Computed values

Crystal  Symmetry  System  Functional  Remark  Defect's donor level, below the conduction-band bottom [eV]  Defect's deepest level, from the nearer band edge [eV]
MgN2Zn2  P-3m1, No. 164  interstitial H atom  a hydrogen-like model (on r²SCAN's band mass)  a hydrogen-like estimate  0.00  0.00